Simulation summary

With HSE06 with spin–orbit coupling, we obtain for rhombohedral Cd4Se5Zn [R3m] an intrinsic S at 900 K of -640 uV/K.

With r²SCAN with spin–orbit coupling, we obtain for electron transport in orthorhombic Ba2GeS4 [Pnma] a Seebeck coefficient α for a doping density of 1e+18/cm³ at 600 K of -594 uV/K, a Seebeck coefficient α for a doping density of 1e+19/cm³ at 600 K of -396 uV/K, a Seebeck coefficient α for a doping density of 1e+20/cm³ at 600 K of -209 uV/K and a Seebeck coefficient α for a doping density of 1e+21/cm³ at 600 K of -68 uV/K.

Calculations on hexagonal F2La2OSe [P63/m] with r2SCAN yield a highest polar longitudinal optical phonon frequency of 486 cm-1.

With r2SCAN, we obtain for hexagonal CuS7SiY3 [P63] a C11 of 135 GPa, a C12 of 43.3 GPa, a C13 of 55.0 GPa, a C33 of 91.8 GPa and a C44 of 40.3 GPa.

With r2SCAN, we obtain for monoclinic Ge4O9Sn [C2] (remark: signs depend on the cell's orientation) an electro-optic coefficient r32 of -1.67 pm/V and an electro-optic coefficient r52 of -0.68 pm/V.

With r2SCAN, we obtain for tetragonal AlIn2P3 [I-4m2] (remark: signs depend on the cell's orientation) a frequency-doubling coefficient d31 of 41.7 pm/V.

Calculations on monoclinic AgAuS [P21/m] with r²SCAN with spin–orbit coupling (remark: The undoped crystal's own electrons and holes change the coefficient by 10 μV/K or more up to 10¹⁸ per cm³ at 600 K and up to 10¹⁹ at 900 K, and the second set's often at heavier doping and lower temperature too. Those values, of which some even have their sign reversed, hang on the gap, and on giving electrons and holes the same relaxation time. r2SCAN usually makes a gap too narrow. HSE06 gives these bands a gap of 0.75 eV) yield a ni(300 K) of 3.8e+15 cm^-3, a ni(600 K) of 4.6e+17 cm^-3 and a ni(900 K) of 3.2e+18 cm^-3.

With r2SCAN, we obtain for trigonal LaMgP2Pd2 [P-3m1] a Drude plasma frequency of 3.8 eV, a root mean square electron velocity on the Fermi surface of 0.52 ×10⁶ m/s, a DOS at EF summed over both spin channels of 0.39 per eV per atom, a total e–ph coupling constant of 0.69, a λtr of 0.67 and a phonon energy at which the cumulative transport electron-phonon coupling reaches half its total of 7.8 meV.

With r2SCAN, we obtain for cubic BeS4Zn3 [P-43m] (300 K) a median mean free path of heat carriers of 160 nm, a median vg (heat carriers) of 3.1 km s⁻¹ and a median τph (heat carriers) of 47 ps.

With r²SCAN with spin–orbit coupling, we obtain for holes in orthorhombic BO2SeY [Cmc21] a Seebeck coefficient α for a doping density of 1e+18/cm³ at 600 K of 592 uV/K, a Seebeck coefficient α for a doping density of 1e+19/cm³ at 600 K of 393 uV/K, a Seebeck coefficient α for a doping density of 1e+20/cm³ at 600 K of 196 uV/K and a Seebeck coefficient α for a doping density of 1e+21/cm³ at 600 K of 38 uV/K.

With r²SCAN with spin–orbit coupling, we obtain for holes in orthorhombic AlLa3O6 [Cmc21] a Seebeck coefficient α for a doping density of 1e+18/cm³ at 900 K of 820 uV/K, a Seebeck coefficient α for a doping density of 1e+19/cm³ at 900 K of 622 uV/K, a Seebeck coefficient α for a doping density of 1e+20/cm³ at 900 K of 424 uV/K and a Seebeck coefficient α for a doping density of 1e+21/cm³ at 900 K of 229 uV/K.

Calculations on tetragonal AGGS [I-4] with r2SCAN yield a highest lattice vibrational frequency of 411 cm-1, a highest zone-centre LO frequency of 411 cm-1, a ⟨ωph⟩ of 213 cm-1, a θD (from mean phonon frequency) of 408 K, a maximum phonon gap of 69 cm-1 and an E_ZPE of 39.6 meV atom⁻¹.

Calculations on anti-K2NiF4-type OSb2Sr4 with r²SCAN and r²SCAN+rVV10 yield an electronic part of the relative permittivity (εel) of 7.20, an optical index n of 2.68, a birefringence δ of 0.099, a normal-incidence reflectivity from ε∞ of 0.209, an electronic part of the polarisability (αel) of 34.0 Å³ per formula unit and a highest polar longitudinal optical phonon frequency of 348 cm-1.

Calculations on tetragonal B2Ir2La3N3 [I4/mmm] with r2SCAN yield a total e–ph coupling constant of 0.45, a Σλ_ν/λ for the three lowest phonon branches (ν = 1–3) of 17 %, a SC transition temperature (Tc) of 0.82 K, a superconducting critical temperature Tc (anisotropic calculation) of 1.3 K, a Tc (McMillan) of 1.0 K and an Allen–Dynes Tc of 1.1 K.

With r²SCAN with spin–orbit coupling, we obtain for holes in monoclinic Ca2N6Si2Sr3 [C2/c] a Seebeck coefficient α for a doping density of 1e+18/cm³ at 900 K of 717 uV/K, a Seebeck coefficient α for a doping density of 1e+19/cm³ at 900 K of 519 uV/K, a Seebeck coefficient α for a doping density of 1e+20/cm³ at 900 K of 323 uV/K and a Seebeck coefficient α for a doping density of 1e+21/cm³ at 900 K of 142 uV/K.

Calculations on orthorhombic CoCu2O3 [Pmmn] (300 K) with r²SCAN+U yield a phonon frequency below which 50% of the heat is carried for a grain size of 100 nm of 110 cm-1 and a phonon frequency below which 90% of the heat is carried for a grain size of 100 nm of 264 cm-1.